When the (10-12) face of KLa2Te3 (space group P-3m1) is calculated with r2SCAN+rVV10, the work function Φ is 3.06 eV.
When the (011) face of Mo3C2 (space group Cmcm) is calculated with r2SCAN, the work function Φ is 4.14 eV.
When the (114) surface of SrCu2Al2 (space group I4/mmm) is calculated with r2SCAN, the work function Φ is 3.28 eV.
We ran r2SCAN on the (023) surface of EuSc4O6 (space group Cmcm) and found that its work function Φ is 3.10 eV.
We ran PBEsol on the (0001) face of Mn5Si3-type Ti5Si3 and found that its work function Φ is 3.29 eV. Experiment gives Ti5Si3 (P63/mcm) a work function of 3.71 eV.
We ran r2SCAN+rVV10 on the (001) face of NiRuTe4 (space group P2_1/c) and found that its work function Φ is 4.57 eV.
We ran PBEsol on the (20-1) face of Nb6O (space group C2/m) and found that its work function Φ is 3.88 eV.
We ran r2SCAN on the (20-21) face of NbPd3 (space group P6_3/mmc) and found that its work function Φ is 4.80 eV.
We ran r2SCAN on the (130) face of Ti3BO (space group Cmcm) and found that its work function Φ is 3.79 eV.
We ran r2SCAN+rVV10 on the (001) face of Sc5ZrN4 (space group P2/m) and found that its work function Φ is 4.59 eV.
We ran r2SCAN on the (001) face of Ni2Pt2Zn3Ge (space group P4/mmm) (non-spin-polarized) and found that its work function Φ is 4.66 eV.
We ran r2SCAN+rVV10 on the (10-17) face of CaSiTe3 (space group R-3) and found that its work function Φ is 5.34 eV.